Computed values

At the HSE06+SOC level, valence-band holes in CuC2NH2Br (space group P-1) shows a Seebeck coefficient at 300 K (doping 1e+18 per cm³) of 681 μV/K, a Seebeck coefficient at 300 K (doping 1e+19 per cm³) of 483 μV/K, a Seebeck coefficient at 300 K (doping 1e+20 per cm³) of 284 μV/K and a Seebeck coefficient at 300 K (doping 1e+21 per cm³) of 78 μV/K. According to r2SCAN+SOC, GdYF6 (space group P-6) has a magnetic anisotropy constant of 0.17 MJ/m³ and a magnetic anisotropy energy of 0.12 meV per magnetic atom. At the r²SCAN level, the 193Ir Mössbauer effect in LaRhIrSi2 (space group I-4m2) shows a quadrupole splitting (Ir) of -1.17 mm/s, a field gradient Vzz (Ir) of -7.59 ×10²¹ V/m² and a field gradient's asymmetry (Ir) of 0.00. According to r²SCAN, Y2Ir3AuGa4 (space group P-4m2) has a field gradient Vzz (Au) of 18.5 ×10²¹ V/m², a field gradient's asymmetry (Au) of 0.00, a quadrupole coupling size (Au) of 245 MHz and a highest NQR line (Au) of 122 MHz. At the r2SCAN+rVV10 with HSE06 band edges level, Si_V in alpha-divanadium pentoxide (space group Pmmn) shows a unpaired electrons (charge +1) of 0.00. According to r2SCAN+rVV10 and r2SCAN, Cd2ZnTe3 (space group Cc) has a hole polaron mass of 0.61 m_e. According to r²SCAN, MgCd2O3 (space group Cc) has a rms displacement along one axis at 0 K (Mg) of 0.051 Å, a rms displacement along one axis at 0 K (Cd) of 0.042 Å and a rms displacement along one axis at 0 K (O) of 0.057 Å. At the r²SCAN level, Ba8SrAu5 (space group C2/m) shows a highest NQR line (Sr) of 0.998 MHz. At the r2SCAN with HSE06 band edges level, Hf_Sc in KSc2F7 (space group Cmmm) (remark: further charges may be stable) shows a zero phonon line (hole capture at charge 0) of 6.82 eV, a relaxation energy (hole capture at charge 0) of 1.48 eV, a mean phonon energy (hole capture at charge 0) of 65 meV, a lower bound on the Huang Rhys factor (hole capture at charge 0) of 22.6, a classical barrier to nonradiative capture (hole capture at charge 0) of 4.81 eV and an emission peak if radiative (hole capture at charge 0) of 5.34 eV. According to r²SCAN, the Vac_O–N_O center in quartz (silicon(IV) oxide) (space group P3221) (remark: N_O–v_O(+1) is lower with its parts further apart) has a binding energy (positive if they attract) (N_O(0) + v_O(+1) → N_O–v_O(+1)) of 2.22 eV. At the r²SCAN level, MgCoRuSn (space group F-43m) shows a Neel temperature of 439 K, a mean field temperature of 557 K and a fastest magnon speed of 240 km/s. At the r²SCAN level, HfNiIrGa (space group I-4m2) shows a field gradient Vzz (Ir) of -12.1 ×10²¹ V/m², a field gradient's asymmetry (Ir) of 0.00, a quadrupole coupling size (Ir) of 239 MHz and a highest NQR line (Ir) of 120 MHz. At the r2SCAN+rVV10 level, the 193Ir Mössbauer spectrum of Tb6IrBr10 (space group P-1) shows a quadrupole splitting (Ir) of 7.69 mm/s, a field gradient Vzz (Ir) of 49.8 ×10²¹ V/m² and a field gradient's asymmetry (Ir) of 0.09. According to r²SCAN, InTa7O19 (space group P-6c2) has a hole Frohlich coupling of 3.55, a hole polaron binding of 287 meV and a hole polaron mass of 6.9 m_e. According to r²SCAN, Pb2IrF8 (space group C2/m) has a calculated band gap with spin-orbit coupling of 0.71 eV. According to r2SCAN+rVV10, the 189Os Mössbauer spectrum of AgOsCl2F6 (space group Cmmm) has a quadrupole coupling (Os) of 5.23 mm/s, a field gradient Vzz (Os) of 7.35 ×10²¹ V/m² and a field gradient's asymmetry (Os) of 0.93. At the HSE level, Rb6I2Cl3 (space group C2/m) shows a calculated least direct gap of 0.83 eV and a calculated band gap with spin-orbit coupling of 0.60 eV. According to r2SCAN+SOC, valence-band holes in perovskite lanthanum indium oxide has a highest power factor over relaxation time (300 K) of 19 ×10¹⁰ W/(m K² s), a highest power factor over relaxation time (600 K) of 33 ×10¹⁰ W/(m K² s) and a highest power factor over relaxation time (900 K) of 35 ×10¹⁰ W/(m K² s). At the r²SCAN level, LiBa3IrO6 (space group C2/c) shows a quadrupole coupling size (Ir) of 389 MHz and a highest NQR line (Ir) of 196 MHz. At the r²SCAN level, the 189Os Mössbauer spectrum of K2BaOsO5 (space group Immm) shows a quadrupole coupling (Os) of -1.12 mm/s, a field gradient Vzz (Os) of -1.58 ×10²¹ V/m² and a field gradient's asymmetry (Os) of 0.59. According to r2SCAN with HSE06 band edges, N_O in SrCa2O3 (space group P-3m1) (1b position, fractional coordinates 0, 0, 0.5) has an emission width at 300 K (hole capture at charge -1) of 0.60 eV. At the r²SCAN level, the 193Ir Mössbauer effect in Ir2Zn5Ga (space group Immm) shows a quadrupole splitting (Ir) of -1.89 mm/s, a field gradient Vzz (Ir) of -11.9 ×10²¹ V/m² and a field gradient's asymmetry (Ir) of 0.40. At the r2SCAN+rVV10 with HSE06 band edges level, cubic NiMnSb(100) deposited on rock-salt SrPo(100) (remark: this method failed a lab check: a barrier's change between two metals on one substrate) shows a hole barrier of 0.67 eV. According to r2SCAN+U, MgMnP2O7 (space group C2) (at 300 K) has a frequency below which heat is carried (50%) of 169 cm-1 and a frequency below which heat is carried (90%) of 467 cm-1. At the r2SCAN+rVV10 level, the 193Ir Mössbauer effect in CdIrCl6 (space group C2) shows a quadrupole splitting (Ir) of 1.76 mm/s, a field gradient Vzz (Ir) of 11.4 ×10²¹ V/m² and a field gradient's asymmetry (Ir) of 0.02. At the r2SCAN+SOC level, NiPt3 (space group Pmmn) shows an orbital moments (spins along b, Ni) of 0.015 μB and an orbital moments (spins along c, Ni) of 0.015 μB. According to r²SCAN, Ir2TaSi (space group Cmcm) has a field gradient's asymmetry (Si) of 0.29. At the r²SCAN level, Ru3PtGa4 (space group Pmmm) shows a field gradient Vzz (Pt) of 14.1 ×10²¹ V/m² and a field gradient's asymmetry (Pt) of 0.49. At the r2SCAN+SOC level, CoCrSe4 (space group P2/m) shows an orbital moments (spins along b, Co) of 0.027 μB, an orbital moments (spins along b, Cr) of -0.011 μB, an orbital moments (spins along [1 0 0.21], Co) of 0.024 μB and an orbital moments (spins along [1 0 0.21], Cr) of -0.012 μB. According to r2SCAN+rVV10 with HSE06 band edges, Pm-3m RbGeI3(100) on P3121 BaZnO2(01-12) has a valence offset (film less substrate) of 3.71 eV and a conduction offset (film less substrate) of 0.09 eV. According to r2SCAN+rVV10 and r2SCAN, AgIn3P2Te2 (space group P-4m2) has a hole polaron mass of 0.46 m_e. At the r2SCAN+rVV10 level, Ba2Pd3AuSb4 (space group P-4m2) shows a quadrupole coupling size (Au) of 33.0 MHz and a highest NQR line (Au) of 16.5 MHz.